First-principles data

ωB97M-V/SMD//B3LYP-D4 with no outer waters gives [Zn(NH2OH)2(H2O)4]²⁺(aq) (octahedral, singlet, ligand bound by 1 O on N and 1 amine N, protonated at O on N and amine N; ligand, in any protonation state: hydroxylamine) (remark: a structure keeps a stray imaginary mode) a Wiberg bond order from Zn to the ligand's O on N of 0.13, a Wiberg bond order from Zn to the ligand's amine N of 0.16, a lowest Wiberg bond order from Zn to water of 0.09 and a highest Wiberg bond order from Zn to water of 0.11.